First-principles data

thermal ALD of Rh on Rh(111) from Rh(CH2CHCH2)3, then HI, then H2, doses: 10 Pa for 2 s then 100 Pa for 10 s then 100 Pa for 10 s, with 5 s purges; a mean-field microkinetic model on rev-vdW-DF2 (worse than guessing on published processes) (remark: this model missed its lab check; the model has no sink for the precursor's carbon, so any that stays limits growth; no sign that the precursor is stable; the precursor may go on decomposing, so the real window may end far lower; the film may be impure; by-products leave only because the model's crowding weakens their binding; the window has gaps); highest temperature of the ALD window (scanned from 50 to 400 °C): 400 °C
thermal ALD of Ru on Ru(10-15) from Ru(C6H6)(chd), then O3, then H2, doses: 10 Pa for 2 s then 100 Pa for 10 s then 100 Pa for 10 s, with 5 s purges, chd: 1,3-cyclohexadiene; a mean-field microkinetic model on r2SCAN+rVV10//rev-vdW-DF2 (worse than guessing on published processes) (remark: this model missed its lab check; every site acts as a step edge in the model; the precursor already loosens a ligand as it lands; the model has no sink for the precursor's carbon, so any that stays limits growth; no sign that the precursor is stable; the window has gaps); highest temperature of the ALD window (scanned from 50 to 400 °C): 350 °C
thermal ALD of Ir on Ir(111) using Ir(acac)(CO)2 and N2O, doses: 10 Pa for 2 s then 100 Pa for 10 s, with 5 s purges, acac: acetylacetonate; a mean-field microkinetic model on rev-vdW-DF2 (worse than guessing on published processes) (remark: this model missed its lab check; the model has no sink for the precursor's carbon, so any that stays limits growth; no sign that the precursor is stable; rests on which adsorbates are assumed to crowd each other; the precursor may go on decomposing, so the real window may end far lower; the film may be impure; near this end, the outcome rests on a by-product's vapour pressure, which is very unsure); highest temperature of the ALD window (scanned from 50 to 400 °C): 300 °C